Simulation summary

Mn4Co2SiGe [P-4m2] by PET-OMat-S (machine-learned potential) -> energy relative to the composition-weighted average of Mn$_{2}$CoGe and Mn$_{2}$CoSi in their F$\bar{4}$3m forms 3.770 meV/atom